Simulation summary

the intermediate in the aqueous cleavage of the Si-C bond of Si(OSiH3)2(OH)-CH3 (a cluster model of a low-k organosilicate) by water (helped by NH3), 3 further explicit waters, etchant at 1 mol/L, associative path; at this point: adduct
functional: ωB97M-V/SMD//B3LYP-D4
Si-C WBO (bond to leaving group): 0.76
IAO charge on the central Si atom: 1.76 e
q_IAO(leaving C): -0.91 e

transition state in the aqueous cleavage of the Si-C bond of Si(OH)3-CH3 (a cluster model of a low-k organosilicate) by water, no further explicit waters, etchant at 1 mol/L, direct path with no adduct; at this point: Si-O forms, Si-C breaks and H transfer
functional: ωB97M-V/SMD//B3LYP-D4
Si-C WBO (bond to leaving group): 0.39
IAO charge on the central Si atom: 1.89 e
q_IAO(leaving C): -0.90 e
Wiberg bond index of the forming Si–O bond: 0.42

second transition state in the aqueous cleavage of the Si-C bond of SiF3-CH2CH2SiH3 (a cluster model of SiC or SiCO) by HF, 3 further explicit waters, etchant at 1 mol/L, associative path; at this point: Si-O forms, Si-C breaks and 2 H transfers
functional: ωB97M-V/SMD//B3LYP-D4
Si-C WBO (bond to leaving group): 0.43
IAO charge on the central Si atom: 2.03 e
q_IAO(leaving C): -0.67 e